Crystal & Space group & Case & Theory & Minimum Cl-Mo distance [Å] & off-center displacement of Cl [Å] \\
\hline
Mo & Im-3m & Si_Mo–Cl_Mo defect pair, 108-site supercell, r = 3.15 Å, lattice-site spacing 2.73 Å, no neighbours of the host in common & r2SCAN & 2.43 & 0.47 \\